Formula & Space group & Case & Theory & Remark & Result \\
\hline
ordinary Ge-Ge bond near the interface between GeO$_{2}$ and Ge(001) (model 2) & - & 0.0 Å into the Ge from interface 1, total charge +1, reaction: Ge-H-Ge → Ge-Ge + H on a nearby anion & HSE06 + transition-state theory with a kT/h prefactor & one path at one site in one model; the products have a lower arrangement; not checked against measurements & log10 of the ZPE-corrected reverse rate constant in s⁻¹ at 125 °C -12.3; log10 of the ZPE-corrected reverse rate constant in s⁻¹ at 400 °C -1.8 \\
the reaction Ni(CH2CHCH2)2* → Ni(CH2CHCH2)* + CH2CHCH2* on Ni/Si-terminated NiSi(010) (axes b < a < c) & - & - & optB88-vdW//rev-vdW-DF2 & this method puts whole depositions too far uphill & ΔE$_{rxn}$ (species adsorbed separately) -1.04 eV \\
Ga$_{2}$O$_{3}$ (amorphous) & - & O atom (bonded to 3 Ga; 3.05 Å from the defect) at an O vacancy with one H 3.0 Å away (charge -1; as H on metal; the missing O was bonded to 3 Ga; the metals nearest to the vacant site are Ga at 1.0 Å, Ga at 1.8 Å, Ga at 2.5 Å, Ga at 3.0 Å and Ga at 3.2 Å) & LAK on r²SCAN geometries & such values missed their lab check; a learned potential made the glass; metals trap two of the electrons; includes a lasting rearrangement of the glass & NQCC C_Q for ¹⁷O 5.62 MHz \\
rutile TiO$_{2}$ & P4$_{2}$/mnm, #136 & Pd replacing Ti, charge -2, spin 1, about D2h symmetry, nucleus: Ti with 6 O at 1.86 to 2.00 Å, 3.57 Å from the atom with the most spin, mean of 4 alike & DD-PBE0 on HSE06 geometries & hardly checked against measurements for such a metal; much of the isotropic part may be the PAW potential's error; the orbital term is left out, and may be large & A$_{iso}$(⁴⁷Ti) 0.99 MHz \\
BN & F$\bar{4}$3m, #216 & complex formed by Be replacing B and Be replacing B, charge -1, spin 1/2, about C2v symmetry, nucleus: N with 2 B at 1.49 Å and 2 Be at 1.69 to 1.70 Å, with the most spin & PBEsol on HSE06 geometries & - & ¹⁴N Fermi contact hyperfine constant 6.01 MHz; nitrogen-14 anisotropic hyperfine parameter (A∥ − a)/2 15.1 MHz; ¹⁴N nuclear quadrupole coupling constant 1.12 MHz; Voronoi atomic spin population ρ 0.269 electrons \\
sapphire (Al$_{2}$O$_{3}$) & - & Hg replacing Al, spin-polarized, total moment 0 μB at charge state -1 and 1 μB at charge state -2 & HISS & such values missed their lab check & PL FWHM (0 K, hole capture, initial charge -2) 0.70 eV \\
the reactant complex of the gas-phase protolysis Ti(N(CH3)2)4 + CH3CH(CH3)OH → Ti(CH3CH(CH3)O)(N(CH3)2)3 + HN(CH3)2 & - & singlet & ωB97X-D3(BJ) & - & relative entropy at 298 K and 1 bar (vs. separated reactants) -178.4 J/(mol K); net Hirshfeld charge on the first reactant moiety 0.05 e \\
reaction Ru(Me-amd)2(CO)2* → Ru(Me-amd)(CO)2* + Me-amd* on Al-terminated RuAl(100) precovered with 13.6 H per nm² & - & 1.61 nm² cell, Me-amd: N,N'-dimethylacetamidinate & r²SCAN+rVV10//rev-vdW-DF2 & the same calculation in rev-vdW-DF2 missed its lab check on clean surfaces' barriers; the barrier may be far too high, as the path may not begin at the reactant's lowest pose; the clean surface was searched harder than the layer; DFT didn't follow the whole path; the clean surface's value is doubtful; it binds differently on the clean surface & transition-state energy relative to that on the clean surface, both referenced to the gas phase -1.31 eV \\
WSi$_{2}$ & I4/mmm, #139 & vacancy-mediated migration of Ga, Si-site substitutional–vacancy pair, vacancy also on the Si site & optB86b-vdW on r²SCAN geometries & not checked against measurements; activation energies built on it missed their lab check & migration barrier within the (001) plane 0.63 eV; upper limit on the migration energy for diffusion in all three dimensions 1.18 eV; highest saddle-point energy for solute jumps, relative to the most stable solute–vacancy pair 0.38 eV \\
amorphous carbon hydrogenated to 36 at.% H (model composition C$_{96}$H$_{54}$) & - & reaction C=C + HBr → C(Br)-CH of one molecule with one C=C bond, at one 1.34 Å bond picked as typical, with the attacked C bonded to 1 H and 2 C, and the double bond's other C to 3 C at angles of 114° and 123° to the bond, before the molecule comes & r²SCAN+rVV10 & the glass is a bond-switching model & partial charge of the attacked carbon from Bader analysis 0.10 e; Bader charge on the other C of the double bond -0.17 e \\
ZrSiO4 & I41/amd & La on Zr's site next to N on O's site, charge +1, spin 1/2, about C1 symmetry, nucleus: Zr with 8 O at 2.08 to 2.33 Å, 4.25 Å from the atom with the most spin & PBEsol on HSE06 geometries & a lower, rearranged state exists & ⁹¹Zr nuclear quadrupole coupling constant (NQCC) -30.6 MHz; Voronoi atomic spin population ρ 0.007 electrons \\
alpha-quartz SiO$_{2}$ & P3$_{2}$21, #154 & complex formed by C replacing O and S replacing O, lowest formation energy configuration for each q & DD-r²SCAN & not checked against measurements & relaxation volume at charge +1, Fermi level at the top of the valence band 5.1 Å3; defect relaxation volume in charge state +1 at E$_{F}$ = E$_{CBM}$ 25.7 Å3 \\
wurtzite GaN co-doped with Li (12.5% of cation sites) and Ti (25% of cation sites) & - & zero stress, one Ga$_{30}$Ti$_{12}$Li$_{6}$N$_{48}$ SQS supercell, coherent switching path through the planar layered-hexagonal structure & PBEsol & the same calculation in r2SCAN+rVV10 missed its lab check; real films switch at far lower fields & forward intrinsic coercive field (maximum-slope estimate from the switching path) 14.1 MV/cm; theoretical intrinsic coercivity from the steepest slope of the polarization-reversal path, backward 16.2 MV/cm \\
GaF$_{3}$(01$\bar{1}$2) + 1 GaF$_{3}$ unit & - & reaction Ga(C2H5)2* + F* → GaF(C2H5)2(g) at the added Ga atom (originally bonded to 6 F), 2.01 nm² slab cell & r²SCAN+rVV10 & not checked against measurements & energy change on desorption of the etch product 2.84 eV \\
*CH$_{3}$C → *CH$_{2}$C + *H over Rh(100) & - & - & r²SCAN+rVV10//rev-vdW-DF2 & not checked against measurements & ΔE$_{rxn}$ (species adsorbed separately) 0.06 eV \\
the aqueous conversion of [Sn(C2H7NO)(OH)(H2O)]⁺ (seesaw, singlet, ligand bound by 1 alcohol OH and 1 amine N, protonated at coordinated alcohol O) to [Sn(C2H6NO)(H2O)2]⁺ (seesaw, singlet, ligand bound by 1 alcohol O and 1 amine N) & - & balanced by liquid water; ligand, in any protonation state: ethanolamine & ωB97M-V/SMD//B3LYP-D4 with 12 explicit outer waters and a learned potential's vibrations & not checked against measurements; unsure by about 10 kJ/mol & Gibbs energy change under standard-state conditions at 25 °C 14.0 kJ mol⁻¹ \\